Within a mean-field microkinetic model on r²SCAN+rVV10//rev-vdW-DF2 (worse than guessing on published processes), an AB-type thermal ALD cycle (A = RuH$_{2}$(PF$_{3}$)$_{4}$, B = SiH$_{2}$I$_{2}$) for RuSi on the Ru/Si termination of CsCl-type RuSi(110) (doses: 10 Pa for 2 s then 100 Pa for 10 s, with 5 s purges) (remark: this model missed its lab check; growth from the precursor alone may be false; some by-products' volatility is assumed; unlimited, CVD-like growth from an endless supply of gas, off the film's composition; not yet steady) is found to have a net Ru growth per cycle at 300 °C of 1.3 atoms/nm² and a net Si growth per cycle at 300 °C of 1.9 atoms/nm².

Within a mean-field microkinetic model on rev-vdW-DF2 (worse than guessing on published processes), thermal ALD of ruthenium by successive exposures of Ru(10$\bar{1}$1) to Ru(acac)2(CO)$_{2}$, O$_{2}$ and H$_{2}$ (doses: 10 Pa for 2 s then 100 Pa for 10 s then 100 Pa for 10 s, with 5 s purges, acac: acetylacetonate) (remark: this model missed its lab check; the precursor already loosens a ligand as it lands; the model has no sink for the precursor's carbon, so any that stays limits growth; saturation is unsure, as dense layers rebuild the surface; self-limited growth) is found to have a net Ru growth per cycle at 100 °C of 1.3 atoms/nm², a net Ru growth per cycle at 200 °C of 1.6 atoms/nm², a net Ru growth per cycle at 300 °C of 2.4 atoms/nm² and a net Ru growth per cycle at 400 °C of 2.8 atoms/nm².